Calculated properties

- Be on Ta's site in amorphous Ta2N, mean over sites: RPBE on r²SCAN geometries (remark: not checked against measurements; a learned potential made the glass; only 2 sites gave a value; sites were chosen for an easy hop of the host's atom) binding energy with an adjacent tantalum vacancy, positive when binding is favorable 0.37 eV, vacancy-assisted diffusion activation energy measured from the Ta self-diffusion value (difference of migration barriers, less the binding to the vacancy) -0.53 eV
- Ti substituting for Ta in amorphous Ta<sub>50</sub>Si<sub>20</sub>N<sub>30</sub>, averaged over sites: PBEsol on r²SCAN geometries (remark: not checked against measurements; a learned potential made the glass; sites were chosen for an easy hop of the host's atom) binding energy with an adjacent tantalum vacancy, positive when binding is favorable -0.02 eV, activation barrier for a jump into an adjacent vacant Ta site 1.18 eV, vacancy-assisted diffusion activation energy measured from the Ta self-diffusion value (difference of migration barriers, less the binding to the vacancy) -0.53 eV
- Si substituting for Ta in amorphous Ta<sub>50</sub>N<sub>32</sub>O<sub>18</sub>, averaged over sites: PBEsol on r²SCAN geometries (remark: not checked against measurements; a learned potential made the glass; some hops don't start from their lowest state; some hops differ from the host atom's; sites were chosen for an easy hop of the host's atom) binding energy with an adjacent tantalum vacancy, positive when binding is favorable 0.65 eV, vacancy-assisted diffusion activation energy measured from the Ta self-diffusion value (difference of migration barriers, less the binding to the vacancy) -0.81 eV
- Ti substituting for Ta in amorphous Cu<sub>50</sub>Ta<sub>50</sub>, averaged over sites: r2SCAN (remark: not checked against measurements; a learned potential made the glass; only 2 sites gave a value; sites were chosen for an easy hop of the host's atom) binding energy with an adjacent tantalum vacancy, positive when binding is favorable 0.11 eV, activation barrier for a jump into an adjacent vacant Ta site 0.21 eV
- Pd substituting for Ta in amorphous TaN, averaged over sites: RPBE on r²SCAN geometries (remark: not checked against measurements; a learned potential made the glass; some hops differ from the host atom's; only 2 sites gave a value; sites were chosen for an easy hop of the host's atom) binding energy with an adjacent tantalum vacancy, positive when binding is favorable 0.36 eV
- Pd substituting for Ta in amorphous Ru<sub>50</sub>Ta<sub>50</sub>, averaged over sites: RPBE on r²SCAN geometries (remark: not checked against measurements; a learned potential made the glass; only 2 sites gave a value; sites were chosen for an easy hop of the host's atom) binding energy with an adjacent tantalum vacancy, positive when binding is favorable 0.04 eV, activation barrier for a jump into an adjacent vacant Ta site 0.99 eV
- Ag substituting for Ta in amorphous Ru<sub>50</sub>Ta<sub>50</sub>, averaged over sites: PBEsol on r²SCAN geometries (remark: not checked against measurements; a learned potential made the glass; only 2 sites gave a value; sites were chosen for an easy hop of the host's atom) binding energy with an adjacent tantalum vacancy, positive when binding is favorable 0.06 eV, activation barrier for a jump into an adjacent vacant Ta site 0.62 eV
- Ti on Ta's site in amorphous Ta50N32O18, mean over sites: PBEsol on r²SCAN geometries (remark: not checked against measurements; a learned potential made the glass; sites were chosen for an easy hop of the host's atom) binding energy with an adjacent tantalum vacancy, positive when binding is favorable 0.01 eV, activation barrier for a jump into an adjacent vacant Ta site 1.13 eV, vacancy-assisted diffusion activation energy measured from the Ta self-diffusion value (difference of migration barriers, less the binding to the vacancy) -0.35 eV
- Cu substituting for Ta in amorphous TaB<sub>2</sub>, averaged over sites: RPBE on r²SCAN geometries (remark: not checked against measurements; a learned potential made the glass; some hops differ from the host atom's; sites were chosen for an easy hop of the host's atom) binding energy with an adjacent tantalum vacancy, positive when binding is favorable 0.04 eV
- Cu substituting for Ta in amorphous Ta<sub>50</sub>C<sub>25</sub>N<sub>25</sub>, averaged over sites: r2SCAN (remark: not checked against measurements; a learned potential made the glass; some hops differ from the host atom's; only 2 sites gave a value; sites were chosen for an easy hop of the host's atom) binding energy with an adjacent tantalum vacancy, positive when binding is favorable 0.06 eV
- Mo substituting for Ta in amorphous Ta<sub>2</sub>N, averaged over sites: RPBE on r²SCAN geometries (remark: not checked against measurements; a learned potential made the glass; sites were chosen for an easy hop of the host's atom) binding energy with an adjacent tantalum vacancy, positive when binding is favorable -0.14 eV, activation barrier for a jump into an adjacent vacant Ta site 0.47 eV, vacancy-assisted diffusion activation energy measured from the Ta self-diffusion value (difference of migration barriers, less the binding to the vacancy) -0.06 eV
- Al substituting for Ta in amorphous Ta<sub>50</sub>N<sub>32</sub>O<sub>18</sub>, averaged over sites: PBEsol on r²SCAN geometries (remark: not checked against measurements; a learned potential made the glass; some hops don't start from their lowest state; sites were chosen for an easy hop of the host's atom) binding energy with an adjacent tantalum vacancy, positive when binding is favorable 0.35 eV
- Zn substituting for Ta in amorphous Ta<sub>4</sub>N<sub>5</sub>, averaged over sites: r2SCAN (remark: not checked against measurements; a learned potential made the glass; only 2 sites gave a value; sites were chosen for an easy hop of the host's atom) binding energy with an adjacent tantalum vacancy, positive when binding is favorable -0.10 eV
- Nb substituting for Ta in amorphous Ta<sub>4</sub>N<sub>5</sub>, averaged over sites: RPBE on r²SCAN geometries (remark: not checked against measurements; a learned potential made the glass; sites were chosen for an easy hop of the host's atom) binding energy with an adjacent tantalum vacancy, positive when binding is favorable -0.12 eV, activation barrier for a jump into an adjacent vacant Ta site 0.91 eV, vacancy-assisted diffusion activation energy measured from the Ta self-diffusion value (difference of migration barriers, less the binding to the vacancy) 0.08 eV
- Rh substituting for Ta in amorphous Ta<sub>50</sub>N<sub>32</sub>O<sub>18</sub>, averaged over sites: RPBE on r²SCAN geometries (remark: not checked against measurements; a learned potential made the glass; some hops differ from the host atom's; sites were chosen for an easy hop of the host's atom) binding energy with an adjacent tantalum vacancy, positive when binding is favorable -0.10 eV
- Mo substituting for Ta in amorphous Ta<sub>50</sub>C<sub>25</sub>N<sub>25</sub>, averaged over sites: RPBE on r²SCAN geometries (remark: not checked against measurements; a learned potential made the glass; sites were chosen for an easy hop of the host's atom) binding energy with an adjacent tantalum vacancy, positive when binding is favorable -0.15 eV
- Al substituting for Ta in amorphous Ta<sub>50</sub>Si<sub>20</sub>N<sub>30</sub>, averaged over sites: RPBE on r²SCAN geometries (remark: not checked against measurements; a learned potential made the glass; sites were chosen for an easy hop of the host's atom) binding energy with an adjacent tantalum vacancy, positive when binding is favorable 0.10 eV
- Cu on Ta's site in amorphous Ta2N, mean over sites: r2SCAN (remark: not checked against measurements; a learned potential made the glass; some hops differ from the host atom's; only 1 site gave a value; sites were chosen for an easy hop of the host's atom) binding energy with an adjacent tantalum vacancy, positive when binding is favorable -0.13 eV, vacancy-assisted diffusion activation energy measured from the Ta self-diffusion value (difference of migration barriers, less the binding to the vacancy) -0.32 eV
- Ir substituting for Ta in amorphous Ta<sub>4</sub>N<sub>5</sub>, averaged over sites: PBEsol on r²SCAN geometries (remark: not checked against measurements; a learned potential made the glass; some hops differ from the host atom's; sites were chosen for an easy hop of the host's atom) binding energy with an adjacent tantalum vacancy, positive when binding is favorable -0.84 eV, vacancy-assisted diffusion activation energy measured from the Ta self-diffusion value (difference of migration barriers, less the binding to the vacancy) 0.61 eV
- Au substituting for Ta in amorphous Ta<sub>50</sub>C<sub>25</sub>N<sub>25</sub>, averaged over sites: r2SCAN (remark: not checked against measurements; a learned potential made the glass; some hops don't start from their lowest state; some hops differ from the host atom's; only 2 sites gave a value; sites were chosen for an easy hop of the host's atom) binding energy with an adjacent tantalum vacancy, positive when binding is favorable 0.08 eV
- Li on Ta's site in amorphous Ta4N5, mean over sites: PBEsol on r²SCAN geometries (remark: not checked against measurements; a learned potential made the glass; only 2 sites gave a value; sites were chosen for an easy hop of the host's atom) binding energy with an adjacent tantalum vacancy, positive when binding is favorable -0.60 eV
- Ti substituting for Ta in amorphous TaN, averaged over sites: PBEsol on r²SCAN geometries (remark: not checked against measurements; a learned potential made the glass; sites were chosen for an easy hop of the host's atom) binding energy with an adjacent tantalum vacancy, positive when binding is favorable -0.03 eV, activation barrier for a jump into an adjacent vacant Ta site 1.15 eV, vacancy-assisted diffusion activation energy measured from the Ta self-diffusion value (difference of migration barriers, less the binding to the vacancy) -0.45 eV
- Ir substituting for Ta in amorphous Ni<sub>50</sub>Ta<sub>50</sub>, averaged over sites: r2SCAN (remark: not checked against measurements; a learned potential made the glass; only 2 sites gave a value; sites were chosen for an easy hop of the host's atom) binding energy with an adjacent tantalum vacancy, positive when binding is favorable -0.46 eV, activation barrier for a jump into an adjacent vacant Ta site 0.93 eV
- Rh substituting for Ta in amorphous Ta<sub>50</sub>C<sub>25</sub>N<sub>25</sub>, averaged over sites: PBEsol on r²SCAN geometries (remark: not checked against measurements; a learned potential made the glass; sites were chosen for an easy hop of the host's atom) binding energy with an adjacent tantalum vacancy, positive when binding is favorable -0.52 eV
- Ru substituting for Ta in amorphous Ta<sub>39</sub>Al<sub>14</sub>N<sub>47</sub>, averaged over sites: r2SCAN (remark: not checked against measurements; a learned potential made the glass; some hops don't start from their lowest state; sites were chosen for an easy hop of the host's atom) binding energy with an adjacent tantalum vacancy, positive when binding is favorable -0.51 eV, activation barrier for a jump into an adjacent vacant Ta site 1.04 eV, vacancy-assisted diffusion activation energy measured from the Ta self-diffusion value (difference of migration barriers, less the binding to the vacancy) -0.05 eV
- Pd on Ta's site in amorphous Ta4N5, mean over sites: PBEsol on r²SCAN geometries (remark: not checked against measurements; a learned potential made the glass; some hops differ from the host atom's; sites were chosen for an easy hop of the host's atom) binding energy with an adjacent tantalum vacancy, positive when binding is favorable -0.60 eV
- Mo substituting for Ta in amorphous Ta<sub>4</sub>N<sub>5</sub>, averaged over sites: PBEsol on r²SCAN geometries (remark: not checked against measurements; a learned potential made the glass; sites were chosen for an easy hop of the host's atom) binding energy with an adjacent tantalum vacancy, positive when binding is favorable -0.31 eV
- Cu substituting for Ta in amorphous Ta<sub>50</sub>N<sub>32</sub>O<sub>18</sub>, averaged over sites: r2SCAN (remark: not checked against measurements; a learned potential made the glass; sites were chosen for an easy hop of the host's atom) binding energy with an adjacent tantalum vacancy, positive when binding is favorable -0.36 eV
- K on Ta's site in amorphous Ta2N, mean over sites: RPBE on r²SCAN geometries (remark: not checked against measurements; a learned potential made the glass; some hops differ from the host atom's; only 1 site gave a value; sites were chosen for an easy hop of the host's atom) binding energy with an adjacent tantalum vacancy, positive when binding is favorable 2.54 eV
- Zr substituting for Ta in amorphous Ru<sub>50</sub>Ta<sub>50</sub>, averaged over sites: PBEsol on r²SCAN geometries (remark: not checked against measurements; a learned potential made the glass; only 2 sites gave a value; sites were chosen for an easy hop of the host's atom) binding energy with an adjacent tantalum vacancy, positive when binding is favorable 0.27 eV, activation barrier for a jump into an adjacent vacant Ta site 0.46 eV
- W substituting for Ta in amorphous Ta<sub>4</sub>N<sub>5</sub>, averaged over sites: r2SCAN (remark: not checked against measurements; a learned potential made the glass; some hops don't start from their lowest state; sites were chosen for an easy hop of the host's atom) binding energy with an adjacent tantalum vacancy, positive when binding is favorable -0.23 eV, activation barrier for a jump into an adjacent vacant Ta site 1.09 eV, vacancy-assisted diffusion activation energy measured from the Ta self-diffusion value (difference of migration barriers, less the binding to the vacancy) 0.41 eV
- Rh substituting for Ta in amorphous Ta<sub>2</sub>N, averaged over sites: RPBE on r²SCAN geometries (remark: not checked against measurements; a learned potential made the glass; some hops differ from the host atom's; only 1 site gave a value; sites were chosen for an easy hop of the host's atom) binding energy with an adjacent tantalum vacancy, positive when binding is favorable 0.04 eV, vacancy-assisted diffusion activation energy measured from the Ta self-diffusion value (difference of migration barriers, less the binding to the vacancy) -0.15 eV